3C-SiC in F-43m, Mg on C's site by G₀W₀@r²SCAN + r²SCAN relaxation energies (remark: not converged with the cell's size; not checked against measurements) => trap level Et − Ev (0/1+) 2.00 eV
an isolated pair of neutral N and Ar atoms, lowest electronic state found, positive if the Ar end is positive by scalar-relativistic r²SCAN => μ(R = 0.1 Å) 2.90 D, μ(R = 0.125 Å) 2.53 D, μ(R = 0.15 Å) 2.13 D, μ(R = 0.2 Å) 1.57 D, μ(R = 0.25 Å) 1.29 D, μ(R = 0.3 Å) 1.10 D
ordered Hf0.5Zr0.5O2 in P21, interstitial N, ordered alloy by r²SCAN with HSE06 band edges (remark: a lower state may be missing) => zero-phonon line (ZPL) for electron capture at q = 0 2.92 eV, reorganization energy for electron capture by the q = 0 defect 1.36 eV, photoluminescence linewidth at 300 K for recombination of a conduction-band electron with the defect in charge state 0 0.75 eV
clean Mo(110), reaction [C6H5N]H* + MoOF4 → [C6H5N]MoOF3* + HF at a full inhibitor layer of aniline (bound by aniline → C6H6N* + ½ H2; 2.6 per nm²), supercell area 1.54 nm², p_gas = 10 Pa by transition-state theory on rev-vdW-DF2//r²SCAN+rVV10 (remark: not checked against measurements; each molecule is taken to wait as the bound ion; its electronic state is in doubt; the adsorbed precursor is ionized, so this holds only at about one per cell; with estimated vibrations) => log10(r_net / s⁻¹) per site at 250 °C, competing reactions neglected -6.2, log10(r_net / s⁻¹) per site at 400 °C, competing reactions neglected -4.1, log10(r_net / s⁻¹) per site at 550 °C, competing reactions neglected -3.3